compound	symmetry	functional	volume [Å³/atom]
ZnTlAlSeS₂Te	P1	HSE06	26.4
BeS	P-3m1	r²SCAN+D3(BJ)	15.6
LaNiZnGe	R3m	r²SCAN	19.7
Ta₅Al	Cmmm	MS-PBEl	17.4